crystal  system  method  remark  result
mono-F-terminated Si(100)-(2×1) (one F bonded to each dimer atom)  etch step (*Si)2(*SiF)Si• + CH3F(g) → (*Si)2(*SiF)SiF + CH3(g) (the dangling bond taking F from CH3F), simulation cell with a 1.18 nm² cross-section parallel to the surface  RPBE//r2SCAN+rVV10  not checked against measurements  E_ads of the reactant prior to reaction (more negative = stronger binding) 0.06 eV; net reaction energy including product desorption, relative to the separated reactants -0.65 eV; E(adsorbed products) − E(separated reactants) -0.38 eV; energy of the desorbed gaseous product relative to its adsorbed state -0.27 eV
(101) surface of α-cristobalite SiO2 with 4.9 F/nm²  etch step F2(g) → 2 F (near the surface, with no covalent bond to it), with none of the surface's bonds parted, where F isn't free, but shares its unpaired electron with O, 2.0 Å away (the first reaction of F2 near the Si-O back bond of (*O)SiF3; once the site has reacted with 2 HF), simulation cell with a 1.63 nm² cross-section parallel to the surface  r2SCAN+rVV10  not checked against measurements  E_ads of the reactant prior to reaction (more negative = stronger binding) -0.18 eV; product energy with respect to the separated reactants 0.70 eV